DFT results

Crystal  Case  Method  Remark  dNN(Zn–C) [Å]  k_stretch(Zn–C) for the nearest C [eV/Å²]  2nd to 4th shortest Zn–C interatomic distance [Å]  Zn–C stretching force constant for the 2nd to 4th nearest C atoms [eV/Å²]
3C-carborundum  Zn on the Si site, uncharged, 2 unpaired e⁻  HSE06 hybrid DFT  rough, as its spin state depends on the k-points  1.96  9.4  2.08  3.2